Calculated properties

Crystal  Symmetry  System  Method  Remark  Result
monoclinic HfO2  P21/c  Ca on Hf's site next to a vacancy of O, on the O site with 3 Hf neighbours at a mean 2.08 Å, net spin 0 μB at charge +2 and 1 μB at charge +1, in a metastable form at charge +1  HSE  one charge is never the lowest (negative U); such energies were too low in their lab check  E_em for electron capture at q = +2 (vertical, if radiative) 0.68 eV; vertical optical transition energy for electron ionization at q = +1 3.00 eV
Sb_3 cluster on TiN(111) with NH at 100% of the next-layer N sites  -  lowest form found, unreacted with the surface  RPBE  the same calculation in r2SCAN+rVV10 missed its lab check; a lower flat form between the capping groups may have been missed; another search's cluster is lower in this method; an idealized termination  average energy per atom needed to remove all atoms of the cluster from the surface to vacuum as free atoms 1.73 eV
Al(CH3CH(CH2)CH3)3 adsorbed on Al-terminated RuAl(100) precovered with 1.9 (EtCp) per nm²  -  1.61 nm² cell  rev-vdW-DF2  this method missed its lab check on clean surfaces; the layer rearranges into a lower form than its reference  adsorption energy E_ads (negative = bound) -0.94 eV
aqueous cleavage of the Si-N bond of SiCl(OH)2-NHSiH3 (a cluster model of nitride with leftover Cl) by HF2⁻  -  3 further explicit waters, etchant at 1 mol/L, associative path  r²SCAN-D4/SMD//B3LYP-D4  this method missed its lab check  relative Gibbs energy of the pre-reactive complex (25 °C, separated reactants as zero) -2.4 kJ/mol; ΔG(INT) vs. separated reactants (adduct, 25 °C) -13.9 kJ/mol; Gibbs energy at 25 °C of the second transition state, where the silicon–nitrogen bond breaks, referenced to infinitely separated reactants -9.0 kJ/mol; Gibbs free energy of the product complex relative to the separated reactants at 25 °C -56.5 kJ/mol